{"compound": "clean Ru(0001)", "system": "reaction Mn(EtCp)2 → C14H17Mn* + H* (by C-H scission; Mn(EtCp)2 = bis(ethylcyclopentadienyl)manganese), 1.01 nm² periodic slab model", "method": "RPBE//r²SCAN+rVV10", "remark": "r2SCAN+rVV10 missed its lab check on barriers; crowded by its periodic images; the gas's spin state is unsure", "energy of the transition state with respect to the separated reactants [eV]": -0.57}
{"compound": "clean amorphous HfO2", "system": "reaction Hf(NMe2)4 → Hf(NMe2)3* + NMe2* (Hf(NMe2)4 = tetrakis(dimethylamido)hafnium) at a full inhibitor layer of aniline (bound by aniline → C6H6N* + H*; 1.7 per nm²), less one molecule per cell,, 1.19 nm² periodic slab model", "method": "HSE06-D3(BJ)//r²SCAN+rVV10", "remark": "not checked against measurements; from a constrained structure, not a true saddle; one patch of a glass that a learned potential made; the constraint may raise the top; the reference layer relaxed to a lower form", "energy of the transition state with respect to the separated reactants [eV]": -2.31, "E_a from the adsorbed state [eV]": 1.02, "E_TS(inhibited) − E_TS(uninhibited), each at its best site [eV]": 1.34}
{"compound": "a-SiO2 (4.1 OH/nm²)", "system": "reaction O-H* + Ru(EtCp)2 → O-Ru(EtCp)* + EtCpH (Ru(EtCp)2 = bis(ethylcyclopentadienyl)ruthenium) at a full inhibitor layer of phenol (bound by phenol + OH* → C6H5O* + H2O; 4.1 per nm²), less one molecule per cell,, 1.45 nm² periodic slab model", "method": "ωB97M-V//r²SCAN+rVV10", "remark": "not checked against measurements; from a constrained structure, not a true saddle; one patch of a glass that a learned potential made; the slab has a lower form", "energy of the transition state with respect to the separated reactants [eV]": 5.26, "E_a from the adsorbed state [eV]": 6.34}
{"compound": "bare W(110)", "system": "reaction Ru(tmm)(CO)3 → Ru(tmm)(CO)2* + CO* (Ru(tmm)(CO)3 = tricarbonyl(trimethylenemethane)ruthenium) at a full inhibitor layer of aniline (bound by aniline → C6H6N* + ½ H2; 2.7 per nm²), 1.48 nm² cell", "method": "rev-vdW-DF2//r²SCAN+rVV10", "remark": "not checked against measurements", "energy of the transition state with respect to the separated reactants [eV]": -0.07, "E_a from the adsorbed state [eV]": 0.54, "E_TS(inhibited) − E_TS(uninhibited), each at its best site [eV]": 4.85, "ΔE_r for forming the adsorbed products from the non-interacting reactants [eV]": -1.01}